Calculations on Na2FeAuAs2 [P-4m2] with DFT-r2SCAN yield a ρ of 6.12 g/cm3, an energy above the lowest-energy combination of other phases of 67 meV atom⁻¹ and an energy of cohesion of 3.02 eV/atom. Calculations on KSrRuO4 [P4/nmm] with DFT-r2SCAN yield a ρ of 4.93 g/cm3, an energy above the lowest-energy combination of other phases of -27 meV atom⁻¹ and an energy of cohesion of 4.84 eV/atom. With DFT-r2SCAN, we obtain for Ba1 Be2 La1 Lu1 O6 [Cm, #8] a ρ of 6.51 g/cm3, an energy above the lowest-energy combination of other phases of 63 meV atom⁻¹ and an energy of cohesion of 6.45 eV/atom. Calculations on Br9 Fe5 O3 [Cm, #8] with r²SCAN+U+rVV10 yield a ρ of 3.61 g/cm3 and an energy above the lowest-energy combination of other phases of 157 meV atom⁻¹. With DFT-r2SCAN, we obtain for Mo1 Nb1 O7 Sc1 [R3, #146] a ρ of 2.77 g/cm3, an energy above the lowest-energy combination of other phases of 83 meV atom⁻¹ and an energy of cohesion of 6.37 eV/atom. With r²SCAN+D4, we obtain for (C2H6O)(Cl2) [C2/c, #15] a ρ of 1.42 g/cm3 and an energy above the lowest-energy combination of other phases of 306 meV atom⁻¹. With DFT-r2SCAN, we obtain for Ca2 Ge1 Si2 Tb3 [Cmcm, #63] a ρ of 5.55 g/cm3, an energy above the lowest-energy combination of other phases of 42 meV atom⁻¹ and a DOS at E_F of 0.12 per eV per atom. Calculations on C1 Ge3 Zr5 [P6_3/mcm, #193] with DFT-PBE yield a ρ of 7.08 g/cm3, an energy above the lowest-energy combination of other phases of -30 meV atom⁻¹, an energy of cohesion of 6.44 eV/atom and a DOS at E_F of 0.64 per eV per atom. Calculations on Cl6 Ti1 V1 [R-3, #148] with DFT-PBE yield a ρ of 2.86 g/cm3, an energy of cohesion of 3.81 eV/atom and a DOS at E_F of 0.22 per eV per atom. With DFT-r2SCAN, we obtain for As1 K1 Li6 Se2 [R-3m, #166] a ρ of 2.87 g/cm3, an energy above the lowest-energy combination of other phases of 39 meV atom⁻¹ and an energy of cohesion of 2.97 eV/atom. With DFT-PBE, we obtain for Au1 Pd1 Zn1 Zr1 [F-43m, #216] a ρ of 10.95 g/cm3, an energy above the lowest-energy combination of other phases of 27 meV atom⁻¹, an energy of cohesion of 4.07 eV/atom and a DOS at E_F of 0.64 per eV per atom. With DFT-r2SCAN, we obtain for Bi1 Lu3 O6 [R-3, #148] a ρ of 9.34 g/cm3, an energy above the lowest-energy combination of other phases of 108 meV atom⁻¹ and an energy of cohesion of 6.34 eV/atom. Calculations on Na2FeCrS4 [P2/c] with DFT-r2SCAN yield a ρ of 3.24 g/cm3, an energy above the lowest-energy combination of other phases of 39 meV atom⁻¹ and an energy of cohesion of 3.81 eV/atom. Calculations on Br6 Na2 Pt1 [P-31m, #162] with r²SCAN+rVV10 yield a ρ of 4.87 g/cm3, an energy above the lowest-energy combination of other phases of 121 meV atom⁻¹ and an energy of cohesion of 2.79 eV/atom. With r²SCAN+D4, we obtain for Mo1 Sb1 Te2 [P-3m1, #164] a ρ of 7.11 g/cm3, an energy above the lowest-energy combination of other phases of 93 meV atom⁻¹ and a DOS at E_F of 0.22 per eV per atom. With DFT-r2SCAN, we obtain for Co4 Na1 S4 [I4/m, #87] a ρ of 4.01 g/cm3, an energy above the lowest-energy combination of other phases of 122 meV atom⁻¹, an energy of cohesion of 4.03 eV/atom and a DOS at E_F of 0.35 per eV per atom. With DFT-r2SCAN, we obtain for CaFe2O4 [Cmcm] a ρ of 4.82 g/cm3. In experiments on CaFe2O4 (Pnma), the density is 4.68 g/cm³. With DFT-r2SCAN, we obtain for Li1 Lu1 Se2 [R-3m, #166] a ρ of 6.36 g/cm3, an energy above the lowest-energy combination of other phases of -60 meV atom⁻¹ and an energy of cohesion of 4.65 eV/atom. With DFT-PBE, we obtain for Ga2 Pt1 Rh1 Y2 [Pmn2_1, #31] a ρ of 8.75 g/cm3, an energy above the lowest-energy combination of other phases of -1 meV atom⁻¹, an energy of cohesion of 5.15 eV/atom and a DOS at E_F of 0.43 per eV per atom. With DFT-r2SCAN, we obtain for Cl1 O3 Sr1 V1 [Pnma, #62] a ρ of 3.99 g/cm3, an energy above the lowest-energy combination of other phases of -15 meV atom⁻¹ and an energy of cohesion of 5.56 eV/atom. With r²SCAN+U, we obtain for Mg4NiO5 [I4/m] a ρ of 4.23 g/cm3 and an energy above the lowest-energy combination of other phases of 3 meV atom⁻¹. Calculations on O6 Pa1 Ra1 U1 [P4/nmm, #129] with r²SCAN+U yield a ρ of 8.02 g/cm3 and an energy above the lowest-energy combination of other phases of 21 meV atom⁻¹. Calculations on double perovskite LiBa2ReO6 with DFT-r2SCAN yield a ρ of 6.98 g/cm3 and an energy above the lowest-energy combination of other phases of -90 meV atom⁻¹. Calculations on Fe1 Ni1 P1 Si1 [P2_1/m, #11] with DFT-r2SCAN yield a ρ of 6.17 g/cm3, an energy above the lowest-energy combination of other phases of 63 meV atom⁻¹, an energy of cohesion of 4.74 eV/atom and a DOS at E_F of 0.37 per eV per atom.